Simulation summary

1. C<sub>17</sub>H<sub>10</sub>Br<sub>2</sub>F<sub>2</sub>N<sub>6</sub> [P2<sub>1</sub>/m]: r2SCAN+rVV10 effective electron mass in the a direction 4.0 m₀, m<sub>e</sub>* (⊥ ab) 32 m₀
2. Sc<sub>4</sub>RuIr<sub>2</sub> [R-3m]: r2SCAN volume-specific absorption cross-section σ<sub>abs</sub>/V of a small sphere in H₂O (400–700 nm) 16 μm²/μm³, volume-specific absorption cross-section σ<sub>abs</sub>/V of a small sphere in H₂O (700–1350 nm) 5.5 μm²/μm³
3. Au<sub>4</sub>AlP<sub>10</sub> [R3m]: r2SCAN single-crystal elastic constant C11 174 GPa, single-crystal elastic constant C12 75.4 GPa, single-crystal elastic constant C13 41.0 GPa, single-crystal elastic constant C33 181 GPa, single-crystal elastic constant C44 38.5 GPa, single-crystal elastic constant C14 11.7 GPa
4. Sr5YS6 [C2/m]: r2SCAN+rVV10 unscreened intraband plasma energy 2.72 eV, smallest eigenvalue of the unscreened plasma frequency tensor 2.60 eV, lowest plasmon energy 1.33 eV, energy width of the transparent range above the plasmon 2.47 eV, absorptance averaged over the solar spectrum in the opaque limit 72 %, visible transmittance T<sub>vis</sub> at a film thickness of 10 nm 96 %
5. VFe<sub>2</sub>Pt [P4/mmm]: r2SCAN R at λ = 450 nm 63 %, R at λ = 550 nm 65 %, R at λ = 633 nm 63 %, R at λ = 650 nm 63 %
6. Tl<sub>2</sub>Cr<sub>3</sub>S<sub>6</sub> [C2/m]: r2SCAN calculated bandgap 0.00 eV
7. ZnFeRhO<sub>4</sub> [Imma]: r2SCAN+U spacing between the uppermost valence band and the next one of like spin 0.20 eV
8. C6H11N3O6 [P-1]: r2SCAN+rVV10 shifted to the HSE06 gap direct optical absorption onset E<sub>onset</sub> at 1 μm⁻¹ 4.63 eV, calculated E<sub>onset</sub> − E<sub>g</sub> 0.13 eV, direct optical absorption onset E<sub>onset</sub> at 10 μm⁻¹ 5.13 eV, direct-transition absorption coefficient α(589 nm) 0.00 per μm, maximum theoretical PV efficiency for a 0.5-micrometer-thick absorber (direct absorption only) 0.0 %